Relaxed structures from a DFT study of these cases:
- C on Ga's site with added H near the interface of Al2O3 on GaN(0001)
- C on Ga's site near the interface of Al2O3 on GaN(0001)

They can include metastable forms and reference structures, such as a clean host or a free molecule. Learned potentials proposed many of the starting structures, and made any amorphous part.

A periodic cell (Al52CGa74H5N75O79, charge +2), relaxed in r2SCAN:
286
Lattice="11.4785 0 0 -0.4415 11.47 0 -0.3313 -0.3754 23.6772" pbc="T T T"
N 8.742 2.458 0.136
N 2.526 4.006 0.094
N 7.862 5.498 0.06
N 0.798 10.09 0.051
N 0.339 1.693 0.213
N 10.955 4.786 0.15
N 4.747 6.267 0.196
N 6.963 8.558 0.173
N 3.905 9.364 0.2
N 6.54 0.175 0.263
N 1.687 7.062 0.268
N 10.041 7.832 0.308
N 9.154 10.892 0.3
Ga 5.158 1.486 0.69
Ga 2.162 2.196 0.718
Ga 7.354 3.74 0.691
Ga 2.55 10.631 0.748
Ga 10.475 3.009 0.792
Ga 4.313 4.467 0.766
Ga 1.228 5.245 0.818
Ga 9.574 6.006 0.822
Ga 6.559 6.752 0.787
Ga 3.48 7.578 0.839
Ga 0.341 8.355 0.833
Ga 5.666 9.829 0.843
Ga 10.966 11.341 0.801
Ga 8.302 0.732 0.873
Ga 8.685 9.088 0.904
N 5.181 1.444 2.697
N 2.112 2.204 2.706
N 7.396 3.732 2.704
N 4.306 4.494 2.737
N 2.546 10.63 2.72
N 8.292 0.692 2.811
N 10.503 2.972 2.753
N 1.227 5.274 2.769
N 9.614 6.022 2.784
N 6.532 6.793 2.756
N 3.432 7.574 2.788
N 0.352 8.331 2.774
N 8.726 9.096 2.843
N 5.642 9.861 2.791
N 10.951 11.38 2.751
Ga 5.639 3.218 3.349
Ga 6.509 0.19 3.386
Ga 3.43 0.934 3.366
Ga 0.352 1.693 3.377
Ga 8.725 2.487 3.391
Ga 2.546 3.985 3.371
Ga 10.942 4.751 3.401
Ga 7.84 5.503 3.377
Ga 4.762 6.279 3.365
Ga 1.666 7.056 3.412
Ga 10.068 7.808 3.408
Ga 6.95 8.575 3.418
Ga 3.863 9.37 3.395
Ga 0.797 10.115 3.366
Ga 9.188 10.89 3.422
N 5.636 3.223 5.325
N 2.529 4 5.339
N 7.85 5.524 5.343
N 4.755 6.299 5.327
N 0.786 10.107 5.301
N 6.525 0.189 5.35
N 3.41 0.919 5.358
N 0.343 1.669 5.361
N 8.735 2.468 5.361
N 10.942 4.741 5.367
N 1.646 7.072 5.386
N 10.086 7.819 5.385
N 6.951 8.601 5.373
N 3.846 9.379 5.375
N 9.21 10.883 5.402
Ga 4.309 4.508 5.928
Ga 8.295 0.679 5.984
Ga 5.181 1.443 5.965
Ga 2.098 2.219 5.972
Ga 10.506 2.953 5.99
Ga 7.402 3.741 5.968
Ga 1.215 5.282 5.998
Ga 9.62 6.027 5.974
Ga 6.524 6.803 5.958
Ga 3.432 7.571 5.957
Ga 0.358 8.386 6.012
Ga 8.735 9.082 5.97
Ga 5.621 9.888 5.984
Ga 2.485 10.613 6
Ga -0.479 11.345 6.007
N 5.129 1.415 7.927
N 2.078 2.234 7.934
N 7.409 3.739 7.934
N 4.302 4.525 7.876
N 9.649 6.056 7.934
N 6.534 6.831 7.911
N 3.427 7.582 7.908
N 8.743 9.07 7.922
N 5.567 9.922 7.949
N 8.341 0.63 7.966
N 10.533 2.898 7.963
N 1.195 5.342 7.979
N 2.203 10.523 8.036
N 0.435 8.662 8.052
N -0.262 11.128 8.052
Ga 5.6 3.234 8.501
Ga 2.555 4.025 8.538
Ga 7.855 5.561 8.548
Ga 4.764 6.307 8.497
Ga 6.94 8.639 8.525
Ga 9.271 10.808 8.532
Ga 6.514 0.224 8.608
Ga 3.331 0.915 8.567
Ga 0.383 1.609 8.629
Ga 8.738 2.436 8.554
Ga 10.91 4.737 8.589
Ga 1.684 7.149 8.598
Ga 10.09 7.848 8.595
Ga 3.79 9.359 8.558
C 0.803 10.081 8.573
N 0.827 10.037 10.17
N 5.589 3.285 10.438
N 4.769 6.345 10.421
N 3.303 0.944 10.499
N 8.7 2.518 10.485
N 2.585 4 10.497
N 7.809 5.602 10.526
N 10.084 7.73 10.531
N 6.973 8.722 10.458
N 3.866 9.393 10.478
N 9.391 10.712 10.457
N 6.378 0.35 10.587
N 0.301 1.623 10.599
N 10.87 4.731 10.561
N 1.706 7.053 10.563
H 9.192 -0.103 10.875
Ga 7.346 3.827 10.988
Ga 1.211 5.236 11.007
Ga 4.35 4.596 11.084
Ga 6.485 6.919 11.079
Ga 3.491 7.614 11.11
Ga 8.766 9.024 11.114
Ga 5.624 9.971 11.108
Ga 2.526 10.609 11.101
Ga 4.968 1.588 11.155
Ga 2.057 2.248 11.168
Ga 10.455 2.924 11.159
Ga 0.338 8.244 11.195
Ga -0.388 11.236 11.179
Ga 9.553 6.008 11.297
Ga 7.791 1.198 11.543
H 8.543 0.351 12.574
O 7.319 2.966 12.726
O 1.119 5.007 12.827
O 6.574 7.399 12.841
O 4.849 4.781 12.926
O 3.899 7.528 12.896
O 9.065 8.914 12.919
O 5.319 10.043 12.905
O -0.155 10.565 12.921
O 4.595 1.977 12.954
O 1.794 2.421 12.985
O 2.53 10.775 12.983
O 10.39 2.991 13.081
O 9.017 6.087 13.137
O 0.226 7.801 13.102
Al 8.126 7.637 13.693
Al 5.538 3.258 13.777
Al 0.531 3.568 13.796
Al 5.299 8.431 13.833
Al 8.739 2.878 13.915
Al 4.077 6.086 13.915
Al 0.871 6.358 13.931
Al 4.089 10.935 13.968
Al 10.579 9.119 14.052
Al 1.134 11.044 14.238
Al 2.909 2.312 14.389
O 8.68 1.286 14.701
O 2.468 6.173 14.735
O -0.244 5.202 14.833
Al 9.38 5.733 14.932
O 6.97 8.634 14.851
O 5.572 0.518 14.959
O 4.133 3.539 14.988
O 4.246 9.458 14.986
O 3.125 0.629 15.091
O 0.45 0.711 15.099
O 6.715 2.991 15.14
O 5.091 6.886 15.077
O 9.662 7.614 15.08
O 8.971 4.029 15.158
O 0.697 9.536 15.174
O 9.461 10.235 15.157
Al 10.184 0.484 15.345
O 1.437 3.061 15.299
Al 7.069 1.156 15.572
O 7.539 5.96 15.642
Al 7.99 9.642 15.924
Al 6.513 7.338 16.144
Al 7.456 4.236 16.274
Al 4.553 0.843 16.49
Al 2.469 6.514 16.477
O 7.284 11.094 16.541
Al 0.682 1.983 16.599
Al 4.312 3.944 16.716
Al -0.103 5.127 16.65
Al 4.096 9.184 16.681
O 10.369 1.509 16.76
O 0.758 6.631 16.794
O 2.637 8.224 16.825
O 9.758 5.825 16.93
Al 0.964 8.988 16.854
Al 9.617 7.607 17.044
O 7.978 8.277 17.068
O 6.202 1.462 17.169
O 3.829 2.334 17.268
O 5.909 4.502 17.332
O 3.198 5.198 17.389
O 5.35 8.075 17.363
O 10.741 8.922 17.416
O 0.104 3.6 17.474
O 4.018 10.781 17.467
O 8.519 3.823 17.742
Al 9.57 2.454 17.994
Al 7.166 0.366 18.068
O 1.537 1.365 18.069
O 1.54 9.817 18.438
O 8.529 1.179 18.722
Al 9.065 5.352 18.693
Al 3.314 2.306 18.966
O 9.687 7.201 18.978
Al 5.074 7.682 19.075
Al 10.287 9.34 19.102
Al 1.551 -0.041 19.169
Al 5.89 4.629 19.172
O 5.927 10.814 19.259
O -0.619 11.045 19.293
Al 0.329 3.488 19.369
O 2.156 3.663 19.357
O 10.723 4.968 19.412
Al 2.926 5.321 19.382
O 4.647 6.005 19.388
O 1.66 6.639 19.432
O 3.747 8.822 19.425
O 8.693 10.127 19.372
Al 4.113 10.66 19.383
O 10.585 2.214 19.458
O 3.396 0.593 19.601
Al 1.937 8.447 19.645
Al 9.88 0.522 19.689
O 4.822 3.259 19.659
O 7.531 5.191 19.693
Al -0.211 6.67 19.826
Al 7.122 9.695 19.884
O 6.497 8.105 19.951
O 0.098 8.502 20.074
O 1.586 -0.294 21.131
O 0.536 3.637 21.31
O 3.046 5.142 21.307
O 3.982 10.62 21.339
O 9.335 0.643 21.419
O 6.736 2.085 21.36
O 5.8 4.771 21.546
O 2.033 8.637 21.471
O 3.412 2.286 21.56
Al 5.242 2.939 21.558
O 8.965 3.858 21.593
O 10.766 6.311 21.56
Al 3.161 0.456 21.682
Al 7.598 5.128 21.651
O 8.014 6.917 21.735
O 7.245 9.763 21.654
O 4.827 7.636 21.753
O 10.031 9.264 21.764
Al 0.475 9.591 21.773
Al 8.348 2.136 21.922
Al 2.236 3.643 21.872
Al 10.609 4.515 21.944
Al 6.629 8.073 21.902
Al 4.475 5.893 22.01
Al 3.659 8.998 22.018
Al 9.621 7.526 22.156
Al 8.77 10.484 22.153
H 6.246 -0.229 22.918
H -0.013 1.304 22.868
H 1.363 6.711 22.925
N 3.092 0.515 23.666
N 5.262 2.865 23.674

A periodic cell (Al52CGa74H5N75O79, charge +2), relaxed in r2SCAN:
286
Lattice="11.4785 0 0 -0.4415 11.47 0 -0.3313 -0.3754 23.6772" pbc="T T T"
N 0.792 10.09 0.042
N 8.74 2.456 0.125
N 2.522 4.004 0.092
N 10.951 4.786 0.14
N 7.861 5.496 0.054
N 0.336 1.692 0.203
N 4.745 6.264 0.185
N 6.961 8.555 0.166
N 3.902 9.363 0.195
N 6.537 0.172 0.252
N 1.682 7.061 0.263
N 10.037 7.831 0.3
N 9.151 10.888 0.292
Ga 5.156 1.484 0.677
Ga 2.158 2.193 0.709
Ga 7.353 3.737 0.677
Ga 2.544 10.63 0.733
Ga 10.473 3.008 0.778
Ga 4.311 4.463 0.751
Ga 1.222 5.242 0.804
Ga 9.572 6.005 0.811
Ga 6.557 6.749 0.772
Ga 3.478 7.575 0.823
Ga 0.335 8.358 0.82
Ga 5.665 9.826 0.83
Ga 10.961 11.34 0.789
Ga 8.3 0.73 0.859
Ga 8.682 9.085 0.894
N 5.178 1.437 2.687
N 2.106 2.2 2.699
N 10.503 2.969 2.742
N 7.396 3.728 2.692
N 4.303 4.483 2.724
N 6.531 6.787 2.744
N 2.536 10.629 2.709
N 10.945 11.379 2.741
N 8.289 0.688 2.799
N 1.222 5.267 2.759
N 9.613 6.02 2.777
N 3.427 7.566 2.781
N 0.342 8.334 2.765
N 8.719 9.093 2.834
N 5.639 9.855 2.781
Ga 5.64 3.21 3.333
Ga 4.765 6.264 3.335
Ga 6.507 0.185 3.371
Ga 3.426 0.933 3.352
Ga 0.347 1.689 3.37
Ga 8.725 2.484 3.376
Ga 2.543 3.979 3.358
Ga 10.937 4.746 3.393
Ga 7.84 5.497 3.364
Ga 1.647 7.051 3.379
Ga 10.058 7.807 3.4
Ga 6.947 8.568 3.407
Ga 3.856 9.372 3.364
Ga 0.788 10.117 3.358
Ga 9.184 10.886 3.41
N 6.52 0.176 5.336
N 3.407 0.916 5.346
N 8.74 2.464 5.342
N 5.641 3.211 5.308
N 2.527 3.994 5.331
N 7.851 5.516 5.331
N 4.755 6.277 5.304
N 0.775 10.11 5.298
N 0.341 1.663 5.358
N 10.94 4.74 5.362
N 1.617 7.066 5.364
N 10.074 7.821 5.382
N 6.943 8.589 5.367
N 3.827 9.369 5.353
N 9.205 10.877 5.387
Ga 3.404 7.543 5.822
Ga 5.18 1.435 5.949
Ga 4.313 4.485 5.912
Ga 6.527 6.785 5.945
Ga 8.296 0.677 5.967
Ga 2.094 2.212 5.969
Ga 10.507 2.949 5.986
Ga 7.407 3.731 5.957
Ga 1.212 5.273 5.985
Ga 9.617 6.026 5.97
Ga 0.341 8.392 6
Ga 8.724 9.089 5.973
Ga 5.608 9.877 5.954
Ga 2.475 10.619 5.983
Ga -0.496 11.344 6.014
H 4.443 8.021 7.7
N 3.526 7.569 7.838
N 8.337 0.637 7.927
N 5.137 1.391 7.905
N 2.077 2.239 7.932
N 7.423 3.728 7.915
N 4.312 4.461 7.863
N 9.655 6.062 7.928
N 6.529 6.803 7.903
N 8.726 9.081 7.926
N 5.52 9.872 7.924
N 10.553 2.911 7.955
N 1.233 5.38 7.968
N 0.445 8.671 8.048
N 2.176 10.565 8.034
N -0.283 11.129 8.066
Ga 5.637 3.188 8.513
Ga 2.558 4.019 8.549
Ga 4.828 6.156 8.546
Ga 6.935 8.613 8.54
Ga 6.523 0.191 8.57
Ga 3.349 0.966 8.598
Ga 0.388 1.617 8.65
Ga 8.753 2.439 8.556
Ga 10.922 4.751 8.59
Ga 7.871 5.533 8.565
Ga 1.647 7.176 8.618
Ga 10.067 7.857 8.604
Ga 3.722 9.544 8.642
C 0.772 10.113 8.591
Ga 9.235 10.823 8.593
N 0.783 10.075 10.171
N 5.627 3.254 10.433
N 4.771 6.316 10.43
N 6.481 0.255 10.507
N 3.39 0.951 10.525
N 8.744 2.453 10.486
N 2.594 3.999 10.496
N 7.818 5.543 10.519
N 1.706 7.072 10.549
N 10.063 7.774 10.533
N 6.961 8.675 10.457
N 3.824 9.393 10.509
N 9.2 10.881 10.512
N 0.345 1.64 10.613
N 10.881 4.755 10.552
Ga 1.222 5.237 11.01
Ga 7.394 3.723 11.053
Ga 4.372 4.545 11.103
Ga 6.51 6.867 11.093
Ga 3.496 7.595 11.115
Ga 8.745 9.115 11.111
Ga 5.626 9.942 11.102
Ga 2.488 10.646 11.137
Ga 8.277 0.675 11.189
Ga 5.143 1.525 11.181
Ga 2.116 2.237 11.202
Ga 10.476 2.937 11.154
Ga 0.321 8.274 11.203
Ga -0.512 11.267 11.175
Ga 9.538 6.027 11.291
H 8.314 0.569 12.715
O 1.125 5.034 12.827
O 6.563 7.395 12.84
O 4.751 1.952 12.946
O 7.313 3.353 12.864
O 4.788 4.79 12.92
O 3.874 7.519 12.896
O 9.055 8.933 12.913
O 5.295 10.029 12.891
O -0.171 10.58 12.903
O 1.842 2.463 13.016
O 2.519 10.81 13.001
O 10.405 3.015 13.071
O 9.029 6.122 13.127
O 0.229 7.829 13.097
Al 8.119 7.654 13.681
Al 5.61 3.308 13.759
Al 0.527 3.593 13.798
Al 5.278 8.422 13.832
Al 8.73 2.912 13.885
Al 4.04 6.078 13.928
Al 0.854 6.38 13.934
Al 10.563 9.148 14.046
Al 4.1 10.951 13.964
Al 1.118 11.088 14.228
Al 2.886 2.365 14.474
O 8.669 1.334 14.725
O -0.262 5.217 14.82
O 2.437 6.196 14.757
O 6.958 8.639 14.848
Al 9.358 5.737 14.917
O 5.57 0.482 15.002
O 4.134 3.585 14.98
O 4.216 9.453 14.974
O 3.107 0.671 15.111
O 0.419 0.751 15.073
O 5.079 6.887 15.067
O 9.668 7.625 15.079
O 6.674 2.981 15.218
O 8.986 4.024 15.176
O 0.691 9.588 15.175
O 9.45 10.245 15.152
Al 10.151 0.498 15.341
O 1.401 3.098 15.334
Al 7.055 1.177 15.59
O 7.532 5.958 15.622
Al 7.979 9.649 15.924
Al 6.507 7.333 16.132
Al 7.47 4.232 16.282
Al 4.551 0.837 16.503
Al 2.429 6.501 16.507
Al 0.65 1.967 16.604
Al -0.148 5.082 16.638
O 7.299 11.108 16.553
Al 4.343 3.961 16.712
Al 4.071 9.171 16.668
O 10.363 1.445 16.802
O 2.592 8.225 16.829
O 9.731 5.829 16.934
O 0.74 6.538 16.868
Al 0.969 9.083 16.86
Al 9.627 7.612 17.028
O 7.979 8.277 17.061
O 6.179 1.444 17.207
O 3.826 2.352 17.25
O 5.924 4.531 17.348
O 3.222 5.207 17.401
O 5.334 8.07 17.352
O 10.756 8.926 17.413
O 0.018 3.559 17.486
O 3.992 10.765 17.466
O 8.52 3.819 17.759
Al 9.592 2.46 18.002
Al 7.176 0.369 18.081
O 1.539 1.368 18.066
O 1.549 9.846 18.451
O 8.526 1.195 18.744
Al 9.061 5.357 18.69
Al 3.3 2.313 18.941
O 9.697 7.219 18.979
Al 5.071 7.683 19.066
Al 10.277 9.326 19.102
Al 1.542 -0.026 19.184
Al 5.89 4.639 19.179
O 2.139 3.667 19.342
O 5.921 10.806 19.255
O -0.623 11.035 19.3
Al 0.317 3.487 19.382
O 10.714 4.968 19.426
Al 2.928 5.318 19.375
O 4.647 6.012 19.411
O 1.671 6.642 19.448
O 3.746 8.822 19.427
O 8.687 10.126 19.369
Al 4.106 10.662 19.369
O 10.591 2.202 19.485
O 3.395 0.607 19.602
Al 1.94 8.45 19.642
Al 9.877 0.517 19.689
O 4.807 3.27 19.654
O 7.532 5.201 19.699
Al -0.2 6.672 19.814
O 6.495 8.099 19.945
Al 7.117 9.691 19.876
O 0.105 8.508 20.071
O 1.582 -0.282 21.134
O 0.536 3.638 21.314
O 3.043 5.136 21.306
O 3.98 10.625 21.334
O 9.33 0.637 21.421
O 6.73 2.085 21.354
Al 5.235 2.94 21.542
O 5.8 4.769 21.543
O 2.033 8.646 21.47
O 3.411 2.29 21.565
O 8.962 3.857 21.589
Al 7.598 5.128 21.641
O 10.773 6.317 21.556
O 7.239 9.759 21.648
Al 3.163 0.462 21.671
O 8.013 6.917 21.734
O 4.826 7.64 21.755
O 10.028 9.262 21.756
Al 0.472 9.594 21.759
Al 8.345 2.133 21.907
Al 2.235 3.642 21.871
Al 10.605 4.52 21.929
Al 6.627 8.07 21.892
Al 4.474 5.894 21.992
Al 3.659 9.002 22.008
Al 9.621 7.526 22.145
Al 8.764 10.48 22.144
H 6.243 -0.232 22.907
H -0.015 1.302 22.858
H 1.356 6.71 22.919
N 3.09 0.515 23.66
N 5.261 2.862 23.668

A periodic cell (Al52CGa74H5N75O79, charge +1, net moment 1 μB), relaxed in r2SCAN:
286
Lattice="11.4785 0 0 -0.4415 11.47 0 -0.3313 -0.3754 23.6772" pbc="T T T"
N 0.785 10.104 0.048
N 8.727 2.474 0.114
N 2.514 4.021 0.097
N 10.945 4.808 0.139
N 7.854 5.513 0.053
N 6.519 0.184 0.247
N 0.325 1.708 0.204
N 4.735 6.279 0.187
N 6.951 8.569 0.166
N 3.891 9.376 0.204
N 1.674 7.08 0.273
N 10.038 7.849 0.299
N 9.142 10.904 0.292
Ga 5.14 1.499 0.687
Ga 2.151 2.208 0.712
Ga 7.341 3.755 0.681
Ga 8.281 0.749 0.846
Ga 10.458 3.03 0.77
Ga 4.302 4.481 0.764
Ga 1.215 5.261 0.818
Ga 9.564 6.026 0.816
Ga 6.545 6.763 0.783
Ga 3.47 7.588 0.84
Ga 0.331 8.376 0.844
Ga 5.653 9.839 0.842
Ga 2.533 10.641 0.755
Ga 10.954 11.355 0.799
Ga 8.674 9.095 0.891
N 5.152 1.457 2.688
N 2.1 2.219 2.691
N 10.477 3.005 2.723
N 7.374 3.752 2.689
N 4.291 4.507 2.731
N 6.515 6.804 2.748
N 2.518 10.637 2.73
N 10.928 11.402 2.748
N 8.256 0.717 2.776
N 1.215 5.292 2.767
N 9.599 6.05 2.776
N 3.419 7.583 2.788
N 0.34 8.356 2.788
N 8.708 9.104 2.821
N 5.622 9.869 2.786
Ga 0.33 1.735 3.343
Ga 5.621 3.229 3.345
Ga 6.48 0.204 3.373
Ga 3.404 0.942 3.372
Ga 8.703 2.508 3.369
Ga 2.533 3.997 3.371
Ga 10.924 4.778 3.393
Ga 7.828 5.52 3.373
Ga 4.749 6.288 3.369
Ga 1.652 7.073 3.423
Ga 10.054 7.833 3.418
Ga 6.938 8.585 3.414
Ga 3.842 9.378 3.403
Ga 0.769 10.141 3.403
Ga 9.142 10.908 3.38
N 6.475 0.196 5.325
N 0.313 1.752 5.296
N 8.711 2.495 5.33
N 5.617 3.223 5.315
N 2.519 4.003 5.336
N 10.924 4.789 5.35
N 7.845 5.54 5.334
N 4.748 6.298 5.326
N 9.121 10.911 5.324
N 3.373 0.912 5.364
N 1.636 7.088 5.395
N 10.081 7.857 5.397
N 6.943 8.606 5.362
N 3.818 9.379 5.379
N 0.723 10.161 5.362
Ga 11.311 -0.011 5.916
Ga 4.299 4.507 5.935
Ga 8.237 0.712 5.957
Ga 5.142 1.446 5.969
Ga 2.068 2.219 5.973
Ga 10.472 3.01 5.971
Ga 7.381 3.759 5.962
Ga 1.205 5.285 5.997
Ga 9.607 6.066 5.986
Ga 6.52 6.81 5.96
Ga 3.428 7.566 5.973
Ga 0.358 8.407 6.05
Ga 8.723 9.123 5.973
Ga 5.608 9.887 5.97
Ga 2.456 10.606 6.04
N 11.205 0.094 7.845
N 8.21 0.709 7.914
N 5.077 1.402 7.921
N 2.059 2.193 7.937
N 10.47 3.028 7.934
N 7.384 3.763 7.917
N 4.304 4.497 7.879
N 9.646 6.117 7.942
N 6.55 6.824 7.905
N 3.456 7.538 7.918
N 8.765 9.123 7.925
N 5.607 9.887 7.921
N 1.209 5.282 7.972
N 0.537 8.555 8.122
N 2.289 10.416 8.113
H -0.019 10.871 8.183
Ga 8.706 2.478 8.544
Ga 5.602 3.208 8.519
Ga 2.566 3.976 8.546
Ga 4.794 6.271 8.505
Ga 6.974 8.621 8.527
Ga 6.456 0.209 8.586
Ga 3.316 0.881 8.623
Ga 0.292 1.763 8.607
Ga 10.894 4.797 8.6
Ga 7.861 5.557 8.568
Ga 1.736 7.037 8.621
Ga 10.106 7.894 8.63
Ga 3.883 9.297 8.578
Ga 9.092 10.922 8.559
C 1.122 9.754 8.774
N 0.913 9.932 10.228
N 5.629 3.233 10.445
N 4.799 6.3 10.422
N 6.479 0.25 10.536
N 8.742 2.446 10.482
N 2.609 3.955 10.5
N 7.832 5.531 10.526
N 7.002 8.662 10.456
N 3.897 9.335 10.497
N 9.217 10.874 10.488
N 3.392 0.902 10.55
N 0.343 1.626 10.581
N 10.884 4.741 10.571
N 1.733 6.995 10.584
N 10.096 7.766 10.557
Ga 1.237 5.186 11.026
Ga 7.393 3.716 11.05
Ga 4.382 4.543 11.085
Ga 6.523 6.86 11.084
Ga 3.52 7.558 11.123
Ga 8.778 9.11 11.104
Ga 5.656 9.915 11.101
Ga -0.476 11.233 11.129
Ga 8.287 0.669 11.187
Ga 5.128 1.518 11.203
Ga 2.114 2.196 11.184
Ga 10.473 2.919 11.153
Ga 0.373 8.202 11.238
Ga 2.58 10.571 11.158
Ga 9.548 6.019 11.294
H 8.351 0.565 12.714
O 6.58 7.382 12.84
O 7.313 3.337 12.867
O 4.802 4.793 12.913
O 1.141 4.984 12.85
O 3.886 7.501 12.917
O 9.074 8.933 12.917
O 5.327 10.002 12.902
O -0.145 10.574 12.883
O 4.697 1.991 12.974
O 1.833 2.403 13.005
O 2.562 10.783 13.027
O 10.408 2.99 13.078
O 9.038 6.115 13.138
O 0.241 7.798 13.135
Al 8.135 7.652 13.673
Al 5.617 3.328 13.76
Al 0.544 3.538 13.795
Al 5.296 8.389 13.83
Al 8.736 2.902 13.885
Al 4.046 6.056 13.941
Al 0.863 6.338 13.944
Al 10.582 9.142 14.04
Al 4.133 10.899 13.973
Al 1.135 11.092 14.213
Al 2.947 2.35 14.416
O 8.67 1.328 14.734
O -0.265 5.205 14.835
O 2.443 6.183 14.773
Al 9.361 5.728 14.922
O 6.973 8.62 14.852
O 5.573 0.474 14.992
O 4.141 3.613 14.983
O 4.246 9.423 14.991
O 0.423 0.748 15.056
O 3.112 0.676 15.13
O 5.094 6.861 15.079
O 9.672 7.618 15.09
O 6.67 2.977 15.224
O 8.985 4.014 15.179
O 0.702 9.6 15.176
O 9.461 10.24 15.152
Al 10.16 0.493 15.334
O 1.436 3.081 15.321
Al 7.054 1.171 15.587
O 7.54 5.946 15.643
Al 7.989 9.639 15.92
Al 6.516 7.323 16.139
Al 7.472 4.222 16.29
Al 4.541 0.834 16.494
Al 2.428 6.496 16.517
O 7.297 11.094 16.548
Al 0.676 1.958 16.585
Al -0.149 5.074 16.643
Al 4.345 3.964 16.716
Al 4.078 9.161 16.682
O 10.383 1.435 16.796
O 2.591 8.223 16.836
O 9.734 5.824 16.945
O 0.745 6.52 16.893
Al 0.976 9.1 16.859
Al 9.635 7.609 17.025
O 7.987 8.276 17.069
O 6.178 1.431 17.201
O 3.837 2.355 17.256
O 5.927 4.525 17.36
O 3.228 5.209 17.416
O 5.341 8.061 17.362
O 10.766 8.924 17.413
O 0.019 3.547 17.482
O 3.993 10.762 17.466
O 8.527 3.812 17.765
Al 9.612 2.458 17.989
Al 7.181 0.362 18.073
O 1.547 1.365 18.062
O 1.553 9.853 18.454
O 8.535 1.192 18.726
Al 9.063 5.355 18.691
Al 3.301 2.316 18.941
O 9.702 7.225 18.983
Al 5.072 7.685 19.076
Al 10.278 9.323 19.101
Al 1.542 -0.021 19.186
Al 5.89 4.642 19.188
O 2.137 3.669 19.342
O 5.923 10.809 19.256
O -0.623 11.035 19.298
Al 0.318 3.488 19.383
O 10.72 4.971 19.422
Al 2.931 5.318 19.38
O 4.649 6.016 19.42
O 3.747 8.827 19.424
O 8.688 10.127 19.366
Al 4.106 10.667 19.37
O 10.595 2.201 19.485
O 1.677 6.647 19.458
O 3.398 0.612 19.605
Al 1.941 8.455 19.646
Al 9.877 0.518 19.684
O 4.8 3.28 19.663
O 7.534 5.209 19.701
Al -0.196 6.676 19.812
Al 7.119 9.693 19.877
O 6.495 8.104 19.953
O 0.108 8.513 20.072
O 1.579 -0.273 21.134
O 6.723 2.1 21.347
O 0.533 3.646 21.315
O 3.043 5.138 21.308
O 3.978 10.631 21.337
O 9.322 0.647 21.414
O 5.799 4.782 21.544
O 2.032 8.658 21.473
O 3.402 2.296 21.57
Al 5.228 2.952 21.552
O 8.961 3.87 21.587
Al 7.596 5.142 21.649
O 10.772 6.326 21.552
O 7.24 9.769 21.648
Al 3.159 0.468 21.679
O 8.014 6.931 21.736
O 4.82 7.652 21.756
O 10.028 9.275 21.753
Al 0.471 9.604 21.767
Al 8.338 2.147 21.901
Al 2.229 3.651 21.881
Al 10.604 4.533 21.933
Al 6.623 8.081 21.9
Al 4.47 5.905 21.997
Al 3.654 9.013 22.022
Al 9.624 7.538 22.146
Al 8.763 10.492 22.146
H 6.213 -0.223 22.902
H -0.023 1.313 22.859
H 1.344 6.732 22.929
N 3.079 0.523 23.663
N 5.249 2.878 23.666
